DFT results

Calculations on a Cl atom (bonded to Al; Cl-Al 2.08 Å) of intact adsorbed Al2Cl6 on pristine copper (111) substrate (areal coverage of 1.14 per square nanometer) with r2SCAN ΔSCF on r2SCAN+rVV10 geometries (remark: not checked against measurements; partly dissociated, with a bond stretched by over 18%; at best metastable, as a reacted form is lower) yield a Cl 2p3/2 BE shift, initial-state part (adsorbate-free surface WF added, reference: Cl bonded to Al in gas-phase Al2Cl6) of -0.62 eV.

With r2SCAN ΔSCF on r2SCAN+rVV10 geometries, we obtain for a Cl atom (bonded to Cl, and to Zr of the surface) of intact adsorbed Cl2 on bare monoclinic ZrO2(-111) (coverage 0.75 per nm²) (remark: not checked against measurements; at best metastable, as a reacted form is lower) an initial-state contribution to the Cl 2p3/2 core-level shift relative to Cl bonded to Cl in gas-phase Cl2 of 0.81 eV.

Calculations on a Cl atom (bonded to Ta) of intact adsorbed TaCl5 on bare Ir(111) (coverage 0.98 per nm²) with r2SCAN ΔSCF on r2SCAN+rVV10 geometries (remark: not checked against measurements) yield an initial-state part of the Cl 2p3/2 shift (relative to Cl bonded to Ta in gaseous TaCl5, a mean over 5 such atoms, after adding the adsorbate-free surface's work function) of -0.54 eV.

With r2SCAN ΔSCF on r2SCAN+rVV10 geometries, we obtain for a Cl atom (in Cl5Si2; bonded to Si) of the adsorbed product of the step O-H* + Si2Cl6 → O-Si(SiCl3)Cl2* + HCl (SiCl3 = trichlorosilyl) on hydroxyl-covered hexagonal La2O3(0001) bearing 10.0 OH groups per square nanometer (areal coverage of 0.83 per square nanometer) (remark: not checked against measurements; one of several forms of this termination; the surface is metastable, as it has a lower form; the product may have lower forms) an initial-state component of the Cl 2p3/2 binding energy shift with respect to Cl bound to Si in gaseous Si2Cl6 of -3.47 eV.

With r2SCAN ΔSCF on r2SCAN+rVV10 geometries, we obtain for a Cl atom (bonded to Cl) of intact adsorbed Cl2 on bare In0.5Ga0.5As(110) (coverage 0.69 per nm²) (remark: not checked against measurements; the alloy is an ordered stand-in; at best metastable, as a reacted form is lower) an initial-state contribution to the Cl 2p3/2 core-level shift relative to Cl bonded to Cl in gas-phase Cl2 of -2.51 eV.